First-principles data

ZnTa2O6 (zinc tantalate) (space group Imm2) by DFT (r2SCAN) => enthalpy of formation -2.75 eV atom⁻¹
CuCr(NH3)4O4 (space group C2/c) by r²SCAN+rVV10 => mean atomic volume 8.2 Å³ per atom
Rb2PtI2Cl4 (space group I4/mmm) by r²SCAN+rVV10 shifted to the HSE06 gap => refractive index perpendicular to the c axis at 589 nm 2.26, refractive index at 589 nm for light polarized along c 3.23
NbRu6Ga5 (space group Cmmm) by DFT (r2SCAN) => free-carrier plasma energy without interband screening 4.40 eV, minimum principal-axis bare plasma energy ħω_p,min 3.93 eV, lowest plasmon energy 21.16 eV, solar absorptance of an opaque sample 47 %, T_lum (film thickness 10 nm) 25 %, hyperbolic spectral bandwidth Δ(ħω) 0.00 eV
Sc6UO12 (space group R-3) by DFT (r2SCAN) => energy separation between the two highest valence bands 0.00 eV
Ba2Sr2Sb2S (space group I4/mmm) by r²SCAN+rVV10 => G-modulus 21.4 GPa, E-modulus 53.6 GPa, Poisson's ratio ν 0.25, density 4.45 g/cc, B 35.7 GPa, universal anisotropic index 1.2
ZrGa3Al2 (space group Cmmm) by DFT (r2SCAN) => resistivity × MFP, worst axis 15.9 ×10⁻¹⁶ Ω m²
K2Bi2O5 (space group P1) by r²SCAN+SOC => spin-orbit-induced spin splitting in the valence band 11 meV, conduction-electron spin splitting 36 meV, linear spin-splitting coefficient of the conduction band 0.25 eV Å
BaAgTaS4 (space group P21/m) by r²SCAN+rVV10 => stiffness coefficient c46 -2.1 GPa
InS (indium monosulfide) (space group R-3m) by r²SCAN+SOC => r²SCAN bandgap including SOC 1.19 eV; vs experimental value: InS (β, orthorhombic, Pnnm): band gap = 2.07 eV (indirect)
ScMnPt6 (space group P4/mmm) by DFT (r2SCAN) => resistivity × MFP, worst axis 10.2 ×10⁻¹⁶ Ω m², current spin polarisation P 9 %
Ba2PdAu (space group P4/mmm) by DFT (r2SCAN) => Ba-site V_zz -0.06 ×10²¹ V/m², barium electric field gradient (EFG) asymmetry parameter 0.00, magnitude of C_Q(Ba) 0.338 MHz, highest nuclear quadrupole resonance frequency of barium 0.169 MHz, Pd-site V_zz 0.40 ×10²¹ V/m², palladium electric field gradient (EFG) asymmetry parameter 0.00